Calculated properties

harmonic transition-state theory on r2SCAN+rVV10//rev-vdW-DF2 predicts that the formation of MoO₂Cl₂* and NH₃* from MoO₂(NH₃)Cl₂* on the Mo/N-terminated (001) facet of β-phase Mo₂N (remark: the same calculation in rev-vdW-DF2 missed its lab check on barriers; the program warned about an electronic state; a lower minimum than the products' lies just after the saddle) has a log10(k_rev/s⁻¹) at 300 °C, per site at unit coverages of 4.3.
harmonic transition-state theory on optB88-vdW//rev-vdW-DF2 predicts that the reaction H2O* + O* → 2 OH* on Si-terminated tetragonal WSi2(112) (remark: the same calculation in rev-vdW-DF2 missed its lab check on barriers; the surface itself rearranges) has a log10(k_rev/s⁻¹) at 300 °C, per site at unit coverages of 0.8.
harmonic transition-state theory on r2SCAN+rVV10//rev-vdW-DF2 gives amidinate ligand loss Al(Me-amd)Cl₂* → AlCl₂* + Me-amd* on mixed Al/Ir-terminated IrAl(110) (Me-amd: N,N'-dimethylacetamidinate) (remark: the same calculation in rev-vdW-DF2 missed its lab check on barriers; a lower minimum than the products' lies just after the saddle) a log10(k_rev/s⁻¹) at 300 °C, per site at unit coverages of 11.4.
harmonic transition-state theory on RPBE//rev-vdW-DF2 gives the surface reaction Al(CH₃)Cl_ads → AlCl_ads + CH₃_ads over W(110) (remark: the barrier may be far too high, as the path may not begin at the reactant's lowest pose) a log10(k_rev/s⁻¹) at 300 °C, per site at unit coverages of 6.1.